{"compound": "Ta2NbO7F", "space_group": "Cmmm", "method": "r²SCAN", "Nb–O nearest-neighbor distance [Å]": 1.92, "Ta–O nearest-neighbor distance [Å]": 1.93, "Ta–F nearest-neighbor distance [Å]": 2.12}
{"compound": "KTiVBr6", "space_group": "C2/c", "method": "r²SCAN+U+rVV10", "Ti–Br nearest-neighbor distance [Å]": 2.59, "V–Br nearest-neighbor distance [Å]": 2.63, "K–Br nearest-neighbor distance [Å]": 3.20}
{"compound": "Ba2Ag3Zn4Al", "space_group": "P-4m2", "method": "r²SCAN", "Ag–Zn nearest-neighbor distance [Å]": 2.66, "Zn–Al nearest-neighbor distance [Å]": 2.66, "Ba–Ag nearest-neighbor distance [Å]": 3.51}
{"compound": "CsUO3F", "space_group": "P21/m", "method": "r²SCAN", "U–O nearest-neighbor distance [Å]": 1.83, "U–F nearest-neighbor distance [Å]": 2.50, "Cs–O nearest-neighbor distance [Å]": 3.03}
{"compound": "NbPt5Zn", "space_group": "P4/mmm", "method": "r²SCAN", "Pt–Zn nearest-neighbor distance [Å]": 2.56, "Nb–Pt nearest-neighbor distance [Å]": 2.77, "d_NN(Pt–Pt) [Å]": 2.77}
{"compound": "BaPt2P", "space_group": "I41/amd", "method": "r²SCAN+rVV10", "Pt–P nearest-neighbor distance [Å]": 2.30, "Ba–Pt nearest-neighbor distance [Å]": 3.48}
{"compound": "Mg2Co5GaB2", "space_group": "P4/mbm", "method": "r²SCAN", "Co–B nearest-neighbor distance [Å]": 2.00, "Co–Ga nearest-neighbor distance [Å]": 2.45, "Mg–B nearest-neighbor distance [Å]": 2.48}
{"compound": "MgPt2In", "space_group": "Pmm2", "method": "r²SCAN", "Mg–Pt nearest-neighbor distance [Å]": 2.77, "Pt–In nearest-neighbor distance [Å]": 2.80}